Calculated properties

We ran DFT-PBEsol on AuScZn2 (space group Fm-3m) and found that its density of states within about 0.2 eV of the Fermi level is 0.306 states/eV per atom and its mean Fermi velocity is 6.571 10⁵ m/s.

We ran DFT-PBE on CoPdGe2 (space group Pmn21) (under uniaxial strain of +3% in the [100] direction) and found that its density of states within about 0.2 eV of the Fermi level is 0.335 states/eV per atom.

When WReO6 (space group P4/mmm) is calculated with DFT-r2SCAN, the density of states within about 0.2 eV of the Fermi level is 0.164 states/eV per atom.

We ran rSCAN on BaLu2Ta (space group P-6m2) and found that its density of states within about 0.2 eV of the Fermi level is 1.219 states/eV per atom and its mean Fermi velocity is 2.894 10⁵ m/s.

We ran DFT-PBE on PbSn (space group R-3m) and found that its density of states within about 0.2 eV of the Fermi level is 0.541 states/eV per atom and its mean Fermi velocity is 12.66 10⁵ m/s.

We ran rVV10 on Zr2Ti3N5 (space group C2/m) (under 1.5 GPa) and found that its density of states within about 0.2 eV of the Fermi level is 0.420 states/eV per atom.

When Ga3AlN2P2 (space group Cm) (under uniaxial strain of -2.4% in the [010] direction) is calculated with DFT (LDA), the density of states within about 0.2 eV of the Fermi level is 0.056 states/eV per atom, the energy relative to the unstrained cell is 5.227 meV/atom and the uniaxial stress, positive in tension is -4.386 GPa.

We ran DFT-PBEsol on nickeline (nickel monoarsenide) (space group P63/mmc) (biaxially strained by +1% in the (10-10) plane) and found that its density of states within about 0.2 eV of the Fermi level is 0.560 states/eV per atom, its mean Fermi velocity is 5.484 10⁵ m/s, its energy relative to the unstrained cell is 1.527 meV/atom and its mean in-plane stress, positive in tension is 1.729 GPa.

We ran DFT-PBE on TiH2 (titanium(II) hydride) (space group Fm-3m) (fixed ZrH2 cell) and found that its density of states within about 0.2 eV of the Fermi level is 0.761 states/eV per atom, its mean Fermi velocity is 1.601 10⁵ m/s, its elastic constant C11 is 51.22 GPa, its elastic constant C12 is 38.84 GPa, its elastic constant C44 is -12.78 GPa and its shear modulus (Hill average) is 4.08 GPa.

We ran DFT-PBEsol on AgIn (space group P-3m1) (biaxially strained by +2% in the (0001) plane) (remark: doubtful: the k-mesh, or the interpolation on it, may be too coarse) and found that its density of states within about 0.2 eV of the Fermi level is 0.357 states/eV per atom and its mean Fermi velocity is 9.561 10⁵ m/s.

We ran revPBE on AgInOS (space group P3m1) and found that its density of states within about 0.2 eV of the Fermi level is 0.417 states/eV per atom and its mean Fermi velocity is 2.814 10⁵ m/s.

We ran DFT-PBEsol on Au2PdSn2Sb (space group P-4m2) and found that its density of states within about 0.2 eV of the Fermi level is 0.431 states/eV per atom.

We ran PBE+D3(BJ) on 1T-vanadium(IV) telluride (space group P-3m1) and found that its density of states within about 0.2 eV of the Fermi level is 0.669 states/eV per atom, its mean Fermi velocity is 3.205 10⁵ m/s, its spin polarisation near the Fermi level is 4.31 % and its largest spin moment on one atom is 0.775 μB.

We ran PW91 on TaMoS4 (space group P-6m2) and found that its density of states within about 0.2 eV of the Fermi level is 0.386 states/eV per atom.

We ran DFT-PBE on TaTi3C4 (space group P-43m) and found that its density of states within about 0.2 eV of the Fermi level is 0.363 states/eV per atom.

We ran WC on Fe3Ni4Hg (space group Pmmm) (+1.6% biaxial strain in the (001) plane) and found that its density of states within about 0.2 eV of the Fermi level is 0.805 states/eV per atom, its spin polarisation near the Fermi level is -54.76 % and its largest spin moment on one atom is 2.792 μB.

We ran DFT (LDA) on B2 TiFe and found that its density of states within about 0.2 eV of the Fermi level is 0.333 states/eV per atom and its mean Fermi velocity is 4.278 10⁵ m/s.

We ran rev-vdW-DF2 on GaAl3S4 (space group I-42m) and found that its density of states within about 0.2 eV of the Fermi level is 0.056 states/eV per atom.

We ran r2SCAN+rVV10 on CoPd2NiGe4 (space group Pm) (biaxially strained by -1% in the (001) plane) and found that its density of states within about 0.2 eV of the Fermi level is 0.295 states/eV per atom.

We ran WC on Pt3Fe (space group C2/m) and found that its density of states within about 0.2 eV of the Fermi level is 1.067 states/eV per atom, its mean Fermi velocity is 3.497 10⁵ m/s, its spin polarisation near the Fermi level is -21.36 % and its largest spin moment on one atom is 3.036 μB. As measured, Pt3Fe (Cu3Au type, Pm-3m) has an ordered moment of 3.3 μB (for Fe, atomically ordered, neutron diffraction).

We ran WC on CoPdBiAs (space group Pmm2) and found that its density of states within about 0.2 eV of the Fermi level is 0.757 states/eV per atom.

We ran DFT-PBE on Ti2Ru3RhAl2 (space group P4/mmm) (biaxially strained by -1% in the (001) plane) and found that its density of states within about 0.2 eV of the Fermi level is 0.337 states/eV per atom, its energy relative to the unstrained cell is 4.245 meV/atom and its mean in-plane stress, positive in tension is -4.303 GPa.

We ran r2SCAN+rVV10+SOC on NbMoTe4 (space group Cm) and found that its density of states within about 0.2 eV of the Fermi level is 0.537 states/eV per atom.

When Zr2NbN3 (space group Immm) (biaxially strained by -1.2% in the (001) plane) is calculated with DFT-PBE, the density of states within about 0.2 eV of the Fermi level is 0.347 states/eV per atom, the energy relative to the unstrained cell is 5.208 meV/atom and the mean in-plane stress, positive in tension is -6.033 GPa.